Calculated properties

HfO8SiSn2 (Cmmm, orthorhombic) by DFT (LDA) -> volume 10.8 Å³ per atom
PtCdAgZn (P4mm) by vdW-DF3-opt2 -> volume 16.7 Å³ per atom
Ag2LiS4Sb (I-4, tetragonal), -0.5% uniaxial strain along [110] by PET-OMat-S (machine-learned potential) -> volume 23.8 Å³ per atom
AgF2Li (P63/mmc, hexagonal) by PET-MAD-S 1.6 (machine-learned potential) -> volume 11.0 Å³ per atom